| Compound | Method | Minimum distance across the interface d$_{min}$ [Å] | Dipole potential step across the interface [eV] |
|---|---|---|---|
| rhombohedral BaTiF$_6$(10-10) covered by α-Ti$_2$Se(100) | r2SCAN+rVV10 | 1.88 | -0.69 |